With r²SCAN+D3(BJ), we obtain for ordered In0.5Ga0.5Cl3 (C2) a volume of 24.7 Å³ per atom.
With HSE06, we obtain for Rb2TeCl4Br2 (I4/mmm) a formation energy of -1.27 eV per atom.